Relaxed structures from a DFT study of F at the coincidence interface of Cu(111) with Ta-terminated rock-salt TaN(111)

They can include metastable forms and reference structures, such as a clean host or a free molecule. Learned potentials proposed many of the starting structures, and made any amorphous part.

A slab (Cu91FN27Ta36), relaxed in r2SCAN with the first 31 atoms held:
155
Lattice="8.849 2.1896 0 -6.3207 6.5687 0 0 0 35.55" pbc="T T F"
N 3.069 7.155 13.028
N 7.215 2.768 13.059
N 2.068 4.055 13.083
N 5.17 4.877 13.058
N -0.067 6.263 13.091
N 1.239 1.227 13.166
N 4.241 1.917 13.184
N -0.879 3.367 13.219
N -2.952 5.534 13.167
Ta 1.726 5.855 14.301
Ta -3.363 7.284 14.332
Ta 0.859 2.966 14.448
Ta 3.802 3.659 14.387
Ta -1.238 5.134 14.439
Ta 4.595 6.515 14.43
Ta -0.328 8.025 14.405
Ta 2.549 8.716 14.428
Ta 6.714 4.328 14.551
Cu 2.815 2.217 16.544
Cu 1.881 4.418 16.527
Cu 0.386 6.465 16.525
Cu 2.893 6.743 16.546
Cu 5.226 2.514 16.648
Cu 4.375 4.782 16.629
Cu -4.516 6.466 16.57
Cu -1.986 6.762 16.557
Cu 0.352 1.827 16.685
Cu 7.64 2.165 16.657
Cu -0.539 4.129 16.67
Cu -2.955 4.54 16.66
Cu -2.065 2.259 17.023
F -0.801 3.428 5.406
Ta 5.865 1.475 6.549
Ta 6.586 4.324 6.52
Ta 2.977 0.782 6.607
Ta 1.031 2.961 6.62
Ta 3.782 3.671 6.579
Ta -1.269 5.311 6.566
Ta 0.049 0.014 6.743
Ta -4.238 4.45 6.666
Ta 1.714 5.892 6.797
N -0.499 1.839 7.703
N -2.473 3.919 7.788
N 0.23 4.5 7.831
N 5.506 3.207 7.874
N 1.17 7.772 7.908
N 2.639 2.451 7.976
N 3.605 5.314 7.959
N -4.463 6.14 7.952
N -1.663 6.886 7.98
Ta 2.07 4.272 9.019
Ta 0.157 6.302 9.027
Ta 2.961 7.104 9.046
Ta 1.164 1.266 9.094
Ta 7.235 2.857 9.237
Ta -0.905 3.339 9.229
Ta 4.361 2.078 9.315
Ta 5.249 4.901 9.27
Ta -2.869 5.513 9.268
N 2.958 0.794 10.245
N 0.988 2.996 10.361
N -1.096 5.221 10.401
N 3.712 3.802 10.454
N 1.747 5.886 10.514
N 4.558 6.585 10.542
N -0.255 7.95 10.481
N 2.562 8.719 10.548
N 6.743 4.327 10.79
Ta 5.37 3.067 11.746
Ta -1.757 6.826 11.746
Ta -0.275 1.835 11.783
Ta 2.583 2.352 11.761
Ta -2.409 4 11.755
Ta 0.368 4.525 11.767
Ta -4.452 6.232 11.762
Ta 3.388 5.319 11.931
Ta 1.241 7.54 11.957
Cu 1.718 5.873 18.647
Cu 1.741 1.469 18.729
Cu 4.215 1.506 18.72
Cu 3.032 3.705 18.652
Cu -0.813 5.834 18.663
Cu -3.314 5.912 18.729
Cu 4.269 5.974 18.725
Cu 0.359 8.032 18.74
Cu 2.942 8.099 18.665
Cu 0.535 3.619 18.751
Cu -0.809 1.45 18.879
Cu -2.033 3.727 18.881
Cu 5.471 3.708 18.863
Cu 2.982 5.145 20.748
Cu 0.478 0.755 20.834
Cu 2.985 0.766 20.819
Cu 1.742 2.948 20.802
Cu 4.228 2.944 20.828
Cu 0.456 5.144 20.76
Cu -4.606 5.163 20.791
Cu -2.073 5.171 20.839
Cu -0.825 7.319 20.798
Cu 1.718 7.331 20.755
Cu 6.764 2.936 20.859
Cu -0.789 2.956 20.861
Cu 5.5 5.161 20.854
Cu 1.715 4.411 22.846
Cu 0.455 6.599 22.847
Cu 2.98 6.593 22.84
Cu -2.076 2.218 22.9
Cu 0.46 2.215 22.89
Cu 2.977 2.215 22.89
Cu 5.502 2.213 22.887
Cu 8.044 2.208 22.876
Cu -3.342 4.415 22.887
Cu -0.807 4.418 22.882
Cu 4.234 4.407 22.875
Cu -4.598 6.592 22.888
Cu -2.076 6.605 22.893
Cu -0.813 1.484 24.946
Cu -2.077 3.682 24.947
Cu 0.452 3.679 24.935
Cu 2.972 3.68 24.936
Cu 5.501 3.679 24.945
Cu -0.81 5.873 24.938
Cu 1.714 5.868 24.918
Cu 4.24 5.869 24.933
Cu 0.45 8.056 24.935
Cu 2.98 8.05 24.936
Cu 1.714 1.485 24.952
Cu 4.24 1.491 24.954
Cu -3.34 5.869 24.953
Cu 0.448 0.747 27.001
Cu 2.976 0.751 27.008
Cu -0.815 2.94 26.997
Cu 1.709 2.941 26.999
Cu 4.235 2.943 27.001
Cu 6.766 2.941 26.997
Cu -4.609 5.129 27
Cu -2.077 5.133 27.002
Cu 0.449 5.132 26.991
Cu 2.973 5.132 26.991
Cu 5.502 5.133 26.997
Cu -0.815 7.322 27
Cu 1.711 7.319 26.991
Cu -2.082 2.209 29.038
Cu 0.446 2.207 29.04
Cu 2.974 2.209 29.045
Cu 5.503 2.21 29.04
Cu 8.031 2.207 29.038
Cu -3.344 4.399 29.041
Cu -0.815 4.398 29.039
Cu 1.711 4.398 29.037
Cu 4.238 4.4 29.039
Cu -4.61 6.586 29.045
Cu -2.079 6.588 29.045
Cu 0.448 6.587 29.037
Cu 2.974 6.587 29.037
